Calculated properties

| compound | space group | system | theory | result |
|---|---|---|---|---|
| BaYCuSe3 | Cmcm | -1% biaxial strain in the (001) plane | DFT (r2SCAN) | frequency of the lowest Γ-point optical mode (negative values denote imaginary frequencies) 50.48 cm-1; one-third of the trace of the high-frequency dielectric tensor 6.757; mean long-wavelength refractive index 2.599 |
| Cd₂Zn₂S₃Se | #160 | - | DFT (PBEsol) | frequency of the lowest Γ-point optical mode (negative values denote imaginary frequencies) 35.04 cm-1 |